Calculated properties

Q: What does LAK on r2SCAN geometries give for 3C-SiC (F-43m) with Al on 0.926% of the C sites (4.5×10²⁰ cm⁻³) (periodic array of neutral dopants, at the undoped r2SCAN lattice, no spin-orbit coupling) (remark: not checked against measurements)?
A: The net magnetisation per impurity atom is 1 Bohr magnetons, the local magnetization on Al is 0.14 Bohr magnetons and the magnetic moment μNN on the neighbors of Al is 0.20 Bohr magnetons.

Task: estimate the HSE06 ΔSCF result for an N atom (bonded to 3 Si at 1.71 to 1.78 Å; 3.4 Å from the defect's centre; 3.7 Å into the amorphous Si3N4 from the interface) at an N vacancy (charge -3; 5.8 Å into the amorphous Si3N4 from the interface) in a stack of SiO2 over Si3N4 (remark: atoms' shifts narrowly missed their lab check; one small model of the interface; atoms move off their sites; not converged with the cell's size).
Answer: core-level shift (CLS) of N 1s from its mean binding energy inside the pristine (defect-free) amorphous Si3N4 -1.70 eV

Q: What does transition-state theory on optB88-vdW//r2SCAN+rVV10 give for HfCl4 adsorbed on a full inhibitor layer of acetic acid (bound by AcOH → C2H3O2* + ½ H2; 7.4 per nm²) on bare W(110) (1.48 nm² cell, gas at 10 Pa) (remark: not checked against measurements; with estimated vibrations)?
A: The log10 θ_mol,eq (fractional, non-reactive) at 250 °C is -5.1.

Q: What does r2SCAN+rVV10 on rev-vdW-DF2 geometries give for an ordered monolayer of the carboxylic acid C7H6O2 (R-COOH → RCOO* + H*, R = phenyl, H* on a surface anion) on clean (0001) facet of α-phase Al2O3 (packing density 5.11 molecules/nm², 2 per supercell) (remark: not checked against measurements)?
A: The average reaction energy per adsorbate (uncoated surface and gas as reference, negative = favourable) is -2.65 eV.

Q: What does ωB97M-V//ωB97X-D3(BJ) give for the gas-phase ion-pair formation e⁻ + CoCl2(py) → CoCl2⁻ + pyridine⁺ + e⁻ (py: pyridine) (remark: not checked against measurements)?
A: The thermochemical reaction threshold ΔE(0 K) is 7.88 eV.

Q: What does r2SCAN ΔSCF on r2SCAN+rVV10 geometries give for a surface O atom (bonded to H and Si; accepting an H bond from O, donating an H bond to O; level with the surface's top heavy atom; one of 12 alike) of OH-covered 4H-SiC (0001) face (one OH per topmost silicon atom) (remark: an idealized termination)?
A: The O 1s binding energy (referenced to the vacuum level, calibrated to one measured line) is 536.83 eV.

Task: estimate the GGA-PBEsol result for Er on C's site in C in Fd-3m (charge -1) (remark: from a small supercell, whose images affect the defect strongly).
Answer: d(Er–C) for the 4 closest C atoms 1.97 Å and Er–C stretching force constant for the 4 nearest C neighbors 33.3 eV/Å²

Q: What does ωB97M-V//ωB97X-D3(BJ) give for the gas-phase reaction HfCp2Cl2 + SiH(OSiH3)3 → HfHCp2Cl + SiCl(OSiH3)3 (second reactant: a molecular model of a hydride; surface modeled: silica)?
A: The κ_Eckart (highest TS, 100 °C) is 1, the κ_Eckart (highest TS, 200 °C) is 1, the κ_Eckart (highest TS, 300 °C) is 1 and the κ_Eckart (highest TS, 400 °C) is 1.

Q: What does ωB97M-V/SMD//B3LYP-D4 with 12 explicit outer waters and a learned potential's vibrations give for the aqueous conversion of [Hf(SO3)(OH)2(H2O)3] (pentagonal bipyramidal, singlet, ligand bound by 2 O) to [Hf(HSO3)(OH)3(H2O)2] (octahedral, singlet, ligand bound by 1 O, protonated at O) (balanced by liquid water; ligand, in any protonation state: sulfite) (remark: not checked against measurements; unsure by about 10 kJ/mol)?
A: The ΔG⦵ at 25 °C is 21.0 kJ/mol.

Q: What does ωB97M-V//ωB97X-D3(BJ) give for the gas-phase formation of AlHCl2 and SiCl(CH3)3 from AlCl3 and SiH(CH3)3 via ligand exchange (remark: not checked against measurements)?
A: The ΔHr(T = 298 K) is 28.4 kJ/mol, the Gibbs free energy of reaction at 100 °C and 1 bar is 26.0 kJ/mol, the Gibbs free energy of reaction at 200 °C and 1 bar is 25.2 kJ/mol, the Gibbs free energy of reaction at 300 °C and 1 bar is 24.3 kJ/mol and the Gibbs free energy of reaction at 400 °C and 1 bar is 23.4 kJ/mol.

Task: estimate the r2SCAN-D4//ωB97X-D3(BJ) result for gaseous Pd(O2CH) (name: (formato)palladium) (remark: not checked against measurements; lacks the spin-orbit correction).
Answer: electron affinity at the fixed neutral geometry 1.07 eV

Task: estimate the transition-state theory on ωB97M-V//r2SCAN+rVV10 result for HfCl4 adsorbed on a full inhibitor layer of aniline (bound by aniline + OH* → C6H6N* + H2O; 4.2 per nm²) on amorphous HfO2 film surface with an areal OH density of 6.7/nm² (A = 1.19 nm² per cell) (remark: not checked against measurements; one patch of a glass that a learned potential made; with estimated vibrations).
Answer: activation energy for molecular desorption from the Arrhenius equation at 250 °C 0.72 eV, lg(k_des/s⁻¹), molecular desorption, T = 150 °C 10.5 and lg(k_des/s⁻¹), molecular desorption, T = 250 °C 12.1